r²SCAN+U predicts that barium hexahydroxocuprate(II) (P2₁/c) has a convex hull distance ΔE_hull of 0.0 meV per atom and a ρ of 4.50 g cm⁻³.
DFT (r2SCAN) predicts that Zr₂Ga₃ intermetallic (Fdd2) has a C11 of 239 GPa, a C12 of 67.0 GPa, a C13 of 57.2 GPa, a C22 of 221 GPa, a C23 of 87.1 GPa and a C33 of 215 GPa.
r²SCAN+rVV10 predicts that In₄GaBi₃ intermetallic (C2/m) has an ε″ (interband, 3 eV) of 7.3 and an ε″ (interband, 5 eV) of 2.9.
DFT (r2SCAN) predicts that YbIrO₃ (ytterbium iridium oxide) (Cmcm) has a N(E_F) including spin-orbit coupling of 0.82 per eV per atom.
DFT (r2SCAN) gives PrPt intermetallic (Cmcm) a Fermi-level DOS projected onto Pr 5d orbitals (per eV per Pr atom) of 0.82 and a Fermi-level DOS projected onto Pt 5d orbitals (per eV per Pt atom) of 0.13.
r²SCAN+rVV10 gives Cs₄TlCa₃Br₁₂ (cesium thallium calcium bromide) (Im3̄m) an electron density-of-states effective mass of 2.3 m_0, an effective DOS N_c (T = 300 K) of 8.7e+19 cm⁻³, an energy offset of the next same-spin conduction band of 3.69 eV, an effective mass (holes) of 2.3 m_0, a m_h* (DOS) of 3.5 m_0 and an effective DOS N_v (T = 300 K) of 1.7e+20 cm⁻³.
r²SCAN+U gives CuMn₂(PO₄)₂ (P1̄) a C44 of 37.1 GPa, a C55 of 33.3 GPa, a C66 of 48.3 GPa, a C14 of -20.4 GPa, a C15 of 25.4 GPa and a C16 of -10.4 GPa.
DFT (r2SCAN) predicts that Ti2IrZn2 (Cmmm) has a N(E_F) including spin-orbit coupling of 0.57 per eV per atom and a cohesive energy with SOC of 4.20 eV atom⁻¹.
DFT (r2SCAN) gives LaPtIn6 (P4/mmm) a hyperbolic spectral bandwidth Δ(ħω) of 0.00 eV and a mean imaginary part of the interband dielectric function from 800 to 2500 nm of 40.
DFT (r2SCAN) predicts that VIr₂Pt intermetallic (P4/mmm) has a mean Bader basin volume V_Bader of V of 8.7 Å³, a mean Bader basin volume V_Bader of Ir of 15.9 Å³ and a mean Bader basin volume V_Bader of Pt of 15.9 Å³.
r²SCAN+rVV10 gives BaAg₂Br₄ (barium silver bromide) (I4̄2d) a mean Bader basin volume V_Bader of Ag of 23.6 Å³, a mean Bader basin volume V_Bader of Ba of 26.5 Å³ and a mean Bader basin volume V_Bader of Br of 35.1 Å³.
DFT (r2SCAN) predicts that Ti₆IrGa₃ intermetallic (P2₁/m) has a cell volume per atom of 15.6 Å3/atom.
DFT (r2SCAN) gives CsScO₂ (cesium scandium oxide) (I4̄2d) a first-neighbor distance r(Sc–O) of 1.98 angstrom and a first-neighbor distance r(Cs–O) of 3.12 angstrom.
r²SCAN+rVV10 predicts that Ba3Bi4 (Fdd2) has a C44 of 10.6 GPa, a C55 of 5.9 GPa and a C66 of 18.7 GPa.
r²SCAN+rVV10 gives ThI₂Br₂ (C2/m) a m_h* (DOS) of 2.2 m_0, an effective DOS N_v (T = 300 K) of 8.2e+19 cm⁻³ and an E(VB) − E(VB−1) of 0.07 eV.
r²SCAN+rVV10 gives TbErSe₂Br₂ (Pmm2) an electron mass parallel to the a-axis of 0.80 m_0, a m_e*[001] of 1.0 m_0 and an electron m* (∥ b) of 1.3 m_0.
DFT (r2SCAN) predicts that YRh₄In₃ intermetallic (R3̄m) has an enthalpy of formation of -0.67 eV atom⁻¹.
r²SCAN+rVV10 gives La₃AgGeTe₇ (P6₃) a C11 of 78.5 GPa, a C12 of 28.1 GPa, a C13 of 30.8 GPa, a C33 of 78.5 GPa and a C44 of 23.1 GPa.
DFT (r2SCAN) gives PrGaO3 (Pnma) an electron mass parallel to the a-axis of 0.39 m_0, an electron m* (∥ b) of 0.49 m_0 and a m_e*[001] of 0.56 m_0.
DFT (r2SCAN) gives BaNi2Sb2 (I4/mmm) a first-neighbor distance r(Ni–Sb) of 2.53 angstrom and a first-neighbor distance r(Ba–Sb) of 3.60 angstrom.
r²SCAN+rVV10 gives C₁₁H₁₂ClN₃O (P1̄) a convex hull distance ΔE_hull of 171 meV per atom, a cohesive energy of 4.89 eV atom⁻¹ and a ρ of 1.53 g cm⁻³.
DFT (r2SCAN) predicts that K₂TaF₆ (potassium tantalum fluoride) (P4₂/mnm) has a cell volume per atom of 19.2 Å3/atom.
DFT (r2SCAN) predicts that Sc₁₂NbC₇ (scandium niobium carbide) (R3̄) has a CIELAB lightness of 70, an a* coordinate in CIELAB color space of -2, a b* of 9 and a CIE 1976 a,b chroma of 9.
DFT (r2SCAN) predicts that Zr₆In₂N (zirconium indium nitride) (Fm3̄m) has a net magnetization of 0.063 T and a spin polarisation at the Fermi level of -68 %.